Formula, Symmetry, Theory, Result, observed
Y₃NiAl₂Si₃, "Amm2, no. 38", r2SCAN, ρ 4.53 g/cm^3; energy relative to competing phases 82 meV per atom; cohesive energy of the solid 4.96 eV/atom; DOS at the Fermi level 0.40 per eV per atom, -
Mn₂WMoO₆, "P1, no. 1", r2SCAN+U, ρ 6.95 g/cm^3, -
NbOTe, P4/nmm, r2SCAN+rVV10, ρ 7.01 g/cm^3; energy relative to competing phases 108 meV per atom; cohesive energy of the solid 5.63 eV/atom; DOS at the Fermi level 0.12 per eV per atom, -
γ-gallium, -, PBE, ρ 6.02 g/cm^3; energy relative to competing phases 23 meV per atom; cohesive energy of the solid 2.60 eV/atom; DOS at the Fermi level 0.374 per eV per atom, "Ga (Cmce): cohesive energy = 2.82 eV per atom (heat of atomization); Ga (complex, Cmce): density = 5.91 g/cm³ (298 K)"